DFT results

Within DFT (PBEsol), tantalum atoms randomly occupying zirconium lattice sites in ZrN [#225] (2.9 defects per 100 lattice sites, i.e. 6% of the Zr sublattice) is found to have a shortest Ta–Ta distance of 3.15 Å, a minimum interatomic distance r_min for Ta-Zr pairs of 3.16 Å, a minimum interatomic distance r_min for Ta-N pairs of 2.21 Å, a shortest Zr–Zr distance of 3.18 Å, a minimum interatomic distance r_min for Zr-N pairs of 2.25 Å and a shortest N–N distance of 3.06 Å.